{"compound": "Ru(EtCp)2 adsorbed on Ru(0001) precovered with 0.6 (EtCp) per nm²", "system": "supercell area of 1.59 nm²", "method": "rev-vdW-DF2", "shortest C-Ru distance (adsorbate C, surface Ru) [angstrom]": 2.36, "shortest H-Ru distance (adsorbate H, surface Ru) [angstrom]": 1.98, "longest intra-adsorbate C-C bond length [angstrom]": 1.53, "longest intra-adsorbate Ru-C bond length [angstrom]": 2.24, "intramolecular C–H bond length of the adsorbed species [angstrom]": 1.14}